| Formula | Symmetry | System | Method | Remark | Result | experimental value |
|---|---|---|---|---|---|---|
| phosphorus triiodide | R-3, no. 148 | - | HSE06@PBE | - | theoretical largest eigenvalue gap in the neighborhood of the Fermi level 2.811 eV; theoretical gap between the highest occupied and lowest unoccupied levels 2.811 eV | - |
| Zn3SeTe2 | P3m1, no. 156 | - | r2SCAN0 | - | theoretical largest eigenvalue gap in the neighborhood of the Fermi level 2.585 eV; theoretical gap between the highest occupied and lowest unoccupied levels 2.585 eV | - |
| Al2GaInN4 | Pm, no. 6 | - | HSE06@PBE | - | theoretical largest eigenvalue gap in the neighborhood of the Fermi level 2.539 eV; theoretical gap between the highest occupied and lowest unoccupied levels 2.539 eV | - |
| SnMg2SiAs4 | C2, no. 5 | under -3% of biaxial strain in the (110) plane | DFT-PBEsol | - | theoretical largest eigenvalue gap in the neighborhood of the Fermi level 1.055 eV; theoretical gap between the highest occupied and lowest unoccupied levels 1.055 eV | - |
| Mg2Zn2S3Se | P3m1 | P substituting for Se, 1 in 4 | DFT-PBEsol | doubtful: the moment doesn't fit the electron count, so bands are partly filled on this k-mesh | theoretical largest eigenvalue gap in the neighborhood of the Fermi level 1.559 eV; theoretical gap between the highest occupied and lowest unoccupied levels 0.000 eV | - |
| InSc5N6 | P2/m, no. 10 | neutral In-on-Sc antisite defect (site 3 of 3), 24-atom cell | HSEsol | - | theoretical largest eigenvalue gap in the neighborhood of the Fermi level 1.956 eV; theoretical gap between the highest occupied and lowest unoccupied levels 1.956 eV | - |
| Ge2Si | I-4m2, no. 119 | - | GFN1-xTB (tight binding) | - | theoretical largest eigenvalue gap in the neighborhood of the Fermi level 0.298 eV; theoretical gap between the highest occupied and lowest unoccupied levels 0.298 eV | - |
| cesium tetrabromopalladate(II) | P4/mmm, no. 123 | S on the Br site, 1 in 16 | SCAN | doubtful | theoretical largest eigenvalue gap in the neighborhood of the Fermi level 0.749 eV | - |
| HfSn2S4Se2 | P3m1 | - | DFT (LDA) | - | theoretical largest eigenvalue gap in the neighborhood of the Fermi level 0.437 eV; theoretical gap between the highest occupied and lowest unoccupied levels 0.437 eV | - |
| W2S3Se | P3m1 | - | r2SCAN+D3(BJ)-ATM | - | theoretical largest eigenvalue gap in the neighborhood of the Fermi level 1.019 eV; theoretical gap between the highest occupied and lowest unoccupied levels 1.019 eV | - |
| wurtzite aluminum nitride | P63mc, no. 186 | under -0.5% of biaxial strain in the (0001) plane | r2SCAN+D3(BJ) | - | theoretical largest eigenvalue gap in the neighborhood of the Fermi level 5.038 eV; theoretical gap between the highest occupied and lowest unoccupied levels 5.038 eV | unstrained AlN (wurtzite, P63mc): band gap = 6.2 eV (298 K) |
| Zr3HfO8 | Amm2, no. 38 | neutral vacant Zr site (site 1 of 2), 24-atom cell | DFT-PBEsol | - | theoretical largest eigenvalue gap in the neighborhood of the Fermi level 3.119 eV; theoretical gap between the highest occupied and lowest unoccupied levels 0.108 eV | - |